Lu₁₇HfZr₇Al₁₅C₃₂ (001) (Cm) | DFT (r2SCAN) | r²SCAN adsorption energy E_ads of molecularly adsorbed CH₄ -0.36 eV
orthorhombic Sr2Ge (Pnma), (001) surface | DFT (r2SCAN) | r²SCAN adsorption energy E_ads of molecularly adsorbed CH₄ -0.13 eV